a (0 1 0)-oriented Ir₇Rh₃ surface in C2/m, no. 12 (7.6 Å film) was studied in DFT-HSE06, where its calculated band gap equals 0.00 eV.